Calculated properties

## baddeleyite-type hafnia, complex formed by Lu substituting for Hf and Sc substituting for Hf, charge -1, spin 1/2, about C1 symmetry, nucleus: Hf with 7 O at 2.03 to 2.27 Å, 3.87 Å from the atom with the most spin
r²SCAN on HSE06 geometries results
remark: this charge is never the stable one; the isotropic part lacks core polarization
¹⁷⁷Hf Fermi contact hyperfine interaction: -3.35 MHz
dipolar ¹⁷⁷Hf hyperfine coupling constant T (A∥ = a_iso + 2T): 0.03 MHz

## amorphous Ga-Zn oxide (Ga:Zn = 1:1), O atom (bonded to 3 Ga and 1 Zn; 3.01 Å from the defect) at interstitial H (charge +1; as a hydroxyl; nearest metals Ga at 2.4 Å, Zn at 2.7 Å, Ga at 2.8 Å, Zn at 2.8 Å and Ga at 3.4 Å)
r2SCAN results
remark: not checked against measurements; a learned potential made the glass; without the cell's charged background, about 0.2 eV higher per unit of positive charge; with the core hole its sign may differ
initial-state O 1s binding energy relative to the average for oxygen in the defect-free film: 0.42 eV
initial-state chemical shift of the O 1s XPS binding energy from the same atom's defect-free value: 0.57 eV

## pristine copper (111) substrate, C atom (in C10H10La; bonded to H, 2 C and La; one of 10 alike) of reacted LaCp3 (split into C10H10La (on Cu) and C5H5 (on Cu)), areal coverage of 1.14 per square nanometer
r²SCAN+rVV10 results
remark: other products may be lower
bonded C–H distance: 1.08 Å
lower end of the C–C bond-length range: 1.41 Å
longest C–C bond: 1.42 Å
bonded C–La distance: 2.79 Å
z coordinate relative to the highest non-hydrogen atom of the slab without adsorbate: 4.5 Å

## amorphous In-Ga-Zn-O (In:Ga:Zn = 2:3:1), Zn atom (bonded to 4 O; 2.80 Å from the defect) at an O vacancy holding two H (charge +2; as one H on metal and a hydroxyl; the missing O was bonded to 1 In, 2 Ga and 1 Zn; nearest metals Ga at 1.8 Å, Ga at 2.3 Å, In at 2.4 Å, Zn at 2.8 Å and Ga at 3.4 Å)
r2SCAN results
remark: not checked against measurements; a learned potential made the glass; without the cell's charged background, about 0.2 eV higher per unit of positive charge; with the core hole its sign may differ
initial-state Zn 1s binding energy relative to the average for zinc in the defect-free film: 0.33 eV
initial-state chemical shift of the Zn 1s XPS binding energy from the same atom's defect-free value: 0.31 eV

## Mg4/Ir(111), most stable isomer lying flat on the surface
r²SCAN+rVV10 results
shortest Mg-Mg distance in the cluster: 3.05 Å
shortest distance to a surface Ir atom: 2.55 Å
cluster charge by Bader (QTAIM) partitioning: 4.97 e
μ_spin(cluster), Hirshfeld: 0.0 Bohr magnetons
cluster adhesion energy referenced to the unrelaxed gas-phase cluster in its supported shape (positive means bound): 10.59 eV

## aqueous cleavage of the Si-O bond of Si-OH at a bridgehead of the cage Si(OSiH2O)3SiH (a cluster model of SiO2) by acid hydrolysis with H3O⁺, 3 extra explicit H2O, [etchant] = 1 M, associative pathway
ωB97M-V/SMD//B3LYP-D4 results
remark: this method missed its lab check; probably too high, as the hydronium must stay beside the bond
complexation free energy at 25 °C (reactant complex minus separated reactants): 34.3 kJ/mol
free energy ΔG of the reaction intermediate referenced to infinitely separated reactants (adduct, 25 °C): 83.5 kJ/mol
ΔG(separated reactants → product complex) at 25 °C: 41.6 kJ/mol

## Si (P63/mmc), hexagonal-diamond structure, in tension along [0001], other stresses relaxed
r2SCAN results
transverse strain ε⊥ orthogonal to [2-1-10] and the load under an applied tensile strain of 15%: -1.2 %
transverse strain ε⊥ orthogonal to [2-1-10] and the load under an applied tensile strain of 17.5%: -1.4 %
transverse strain ε⊥ orthogonal to [2-1-10] and the load under an applied tensile strain of 20%: -1.5 %
transverse strain ε⊥ orthogonal to [2-1-10] and the load under an applied tensile strain of 22.5%: -1.5 %

## CaF2(111), reaction Ca* + F* + H(Me2amd)(g) → Ca(Me2amd)* + HF(g) (Me2amd = N,N'-dimethylacetamidinate) at a top Ca atom (originally bonded to 7 F), 1.52 nm² surface cell
RPBE//r²SCAN+rVV10 results
remark: not checked against measurements
ligand uptake energy (negative = exothermic): 2.00 eV

## the reaction Si3H8* → SiH3SiH2SiH2* + H* on Ru/Si-terminated CsCl-type RuSi(110) precovered with 3.1 PF3 per nm², 0.97 nm² cell
harmonic transition-state theory on optB88-vdW//rev-vdW-DF2 results
remark: the same calculation in rev-vdW-DF2 missed its lab check on clean surfaces' barriers; an adsorbate has partly split
log10(k_rev/s⁻¹) at 300 °C, per site at unit coverages: 9.5

## niobium trialuminide (No. 139), Be diffusion via vacancies, Al-site substitutional–vacancy pair, vacancy also on the Al site
r2SCAN results
QTAIM charge of Be in the ground-state configuration: 0.28 e
μ(Be) in the lowest-energy state: 0 Bohr magnetons
relaxation volume in the lowest-energy state: -6.9 Å3
d_min(Be-Nb) in the lowest-energy configuration: 2.67 Å
d_min(Be-Al) in the lowest-energy configuration: 2.81 Å

## pristine Ru(0001) slab, band of the in-plane vibration of H bonded to three Ru (mixed with the up-and-down vibration of H bonded to three Ru; the higher in wavenumber of 2 such; one mode per cell) at the reacting site before the step SiH3* → SiH2* + H* (earlier: SiH4 dissociates at its bond to H), cell area 1.0 nm²
rev-vdW-DF2 results
remark: such values missed their lab check in r2SCAN+rVV10; other bonds also changed, which the equation doesn't show
vibrational frequency in the harmonic approximation: 745 cm-1

## SiHCl3/CoSi(100) adsorption system (Co/Si-terminated, precovered with 13.7 Si atoms nm⁻²), surface cell area 1.17 nm²
optB88-vdW//rev-vdW-DF2 results
remark: the same calculation in rev-vdW-DF2 missed its lab check on clean surfaces; a pose with a barely broken bond is lower; an adsorbed state may be short-lived; it may split as it lands; it binds differently on the clean surface
coverage-induced change in adsorption energy from the clean surface (positive if weaker): 0.64 eV